Q: What does r²SCAN give for the Cr2AlSi3(103) surface [P4mm]?
A: The surface energy σ is 2.08 J m-2.

Q: What does HSEsol give for Cs4LiSn8TeI2Cl17 [P1]?
A: The theoretical E_gap with SO coupling is 2.67 eV, the volumetric mass density is 3.72 g/cc and the formation energy ΔE_cp relative to the most competing phases is 41 meV/atom.

Q: What does r2SCANh give for RbHf6O2(CN2)3F15 [P-6m2]?
A: The theoretical E_g is 4.53 eV.

Q: What does r²SCAN give for Ba4Ta6O19 [I23]?
A: The shear modulus μ is 47 GPa and the Young's modulus of elasticity is 120 GPa.

Q: What does r2SCAN+D4 give for the (0001) surface of Bi3Po2Te2 [R-3m]?
A: The E_vac − E_F is 4.05 eV.

Task: estimate the HSE06 result for BaAgCuSiTe4 [Cc].
Answer: theoretical min. direct gap 1.78 eV

Task: estimate the r²SCAN result for LiSbO3 [R-3].
Answer: net magnetic moment μ 0.00 μB per atom

Q: What does r²SCAN give for CuZnVO4(OH) [P2_12_12_1]?
A: The shear modulus μ is 35.4 GPa and the Young's modulus of elasticity is 86.8 GPa.

Task: estimate the r2SCAN, intrinsic part, bands filled at 300 K result for Bi3SbAs2 [P3m1].
Answer: spin Hall conductivity (r2SCAN) 454 ħ/e S/cm and collinear spin Hall conductivity from r2SCAN with spins parallel to the spin current 361 ħ/e S/cm

Task: estimate the r2SCAN+rVV10 result for HgGa2S2 [C2/m].
Answer: volumetric mass density 5.86 g/cc and crystal binding energy relative to isolated atoms 3.14 eV/atom

Q: What does r²SCAN give for CaZn2In2 [I4/mmm]?
A: The highest Γ-point phonon frequency without LO–TO splitting is 232 cm^-1, the frequency of the lowest-lying optical mode is 80 cm^-1 and the vibrational frequency of calcium moving in phase with its own copies is 120 cm^-1.

Task: estimate the r²SCAN result for Ca2Zr7O16 [P-1].
Answer: theoretical E_g 4.37 eV

Q: What does r²SCAN give for Nb5C4N [C2/m]?
A: The shear modulus μ is 197 GPa and the Young's modulus of elasticity is 486 GPa.

Task: estimate the PBEsol result for LuMoC2 [P6_3/mmc].
Answer: formation energy from the elements -0.36 eV/atom

Task: estimate the r²SCAN result for Be7SiN6 [P4_2/nnm].
Answer: shear modulus μ 194 GPa and Young's modulus of elasticity 450 GPa

Task: estimate the r²SCAN result for TiW2Re [F-43m].
Answer: ratio of the two largest principal plasma energies (smaller/larger) 1, solar absorption efficiency of a flat surface 38 %, daylight transmittance at a film thickness of 10 nm 20 %, plasmonic figure of merit −ε′/ε″ at 633 nm 0.00, power reflection coefficient at 633 nm 55 % and reflectance contrast between polarisations at 633 nm 0 points

Task: estimate the HSE06 result for ZnGa2GeN4 [I-42m].
Answer: formation energy from the elements -0.40 eV/atom

Task: estimate the r2SCAN+U+rVV10 result for Cu2MgO3 [Pmmn].
Answer: frequency of the lowest-lying optical mode 99 cm^-1

Task: estimate the r²SCAN result for BaSrSi [Pnma].
Answer: shear modulus μ 17 GPa and Young's modulus of elasticity 42 GPa

Task: estimate the r²SCAN result for the (11-20) surface of WReSi2 [P-6m2].
Answer: E_vac − E_F 4.59 eV

Task: estimate the r²SCAN result for InGaVO4 [R3m].
Answer: shear modulus μ 57 GPa and Young's modulus of elasticity 155 GPa

Task: estimate the HSE06 result for Cu2SiTe3 [P4_2/mnm].
Answer: theoretical E_g 1.13 eV

Task: estimate the r2SCAN+rVV10 result for the Zn9Ga4Te11(31-1) surface [Pm].
Answer: surface energy σ 0.46 J m-2

Q: What does r²SCAN give for the Sr6La2Al4O15(110) surface [Cc]?
A: The surface energy σ is 1.16 J m-2.